Compound, Theory, Remark, Result
"hydrogen interstitial defect in a-In-Ga-O, In/Ga = 1/5", HSE06 (relaxed in HSE06) + transition-state theory with r2SCAN prefactors, "a learned potential made the glass; the activation energy is too high, to judge by measurements", "standard deviation over samples of the activation energy of the defect's diffusivity (charge +1, 100 to 400 °C) 0.15 eV"
an O vacancy in amorphous InGaZnO4, r2SCAN + transition-state theory, a learned potential made the glass; not checked against measurements, "standard deviation over samples of the activation energy of the defect's diffusivity (charge +2, 100 to 400 °C) 0.14 eV"
an O vacancy in amorphous In-Ga-Zn oxide (In:Ga:Zn = 1:4:1), DD-PBE0 + transition-state theory with r2SCAN prefactors, a learned potential made the glass; not checked against measurements, "standard deviation over samples of the activation energy of the defect's diffusivity (charge +2, 100 to 400 °C) 0.36 eV"
"hydrogen interstitial defect in a-In-Zn-O, In/Zn = 1/1", HSE06 + transition-state theory with r2SCAN prefactors, "a learned potential made the glass; the activation energy is too high, to judge by measurements", "standard deviation over samples of the activation energy of the defect's diffusivity (charge +1, 100 to 400 °C) 0.16 eV"
oxygen vacancy in amorphous In–Zn–O (In:Zn = 5:1), r2SCAN + transition-state theory, a learned potential made the glass; not checked against measurements, "standard deviation over samples of the activation energy of the defect's diffusivity (charge +2, 100 to 400 °C) 0.15 eV"
oxygen vacancy in amorphous indium–gallium–zinc oxide (In:Ga:Zn atomic ratio 3:2:1), r2SCAN + transition-state theory, a learned potential made the glass; not checked against measurements, "standard deviation over samples of the activation energy of the defect's diffusivity (charge +2, 100 to 400 °C) 0.15 eV"